the symmetrical tilt grain boundary (10-16)[1-210] in hcp hafnium was studied in r2SCAN (remark: not checked against measurements), where its W_sep (to plain, relaxed crystal faces) equals 3.13 J/m2 and its W_sep (perfect crystal, cleaved on the boundary planes) equals 4.10 J/m2.
the Σ3 (110) twist grain boundary in fcc Au was studied in r2SCAN (remark: not checked against measurements), where its W_sep (to plain, relaxed crystal faces) equals 1.91 J/m2 and its W_sep (perfect crystal, cleaved on the boundary planes) equals 2.20 J/m2.